Ru(0001), with a quarter layer of O in hcp hollows (2×2), surface Ru atom (bonded to 9 Ru, and to C of the adsorbate; 1.2 Å below the adsorbate-free surface's top heavy atom) beside intact adsorbed HfCp2Me2, coverage 0.99 per nm²
functional: r2SCAN on r2SCAN+rVV10 geometries
remark: at best metastable, as a reacted form is lower
Ru Bader charge (ground state): 0.12 e
QTAIM charge of Ru in the presence of the core hole, including the hole's charge: -0.21 e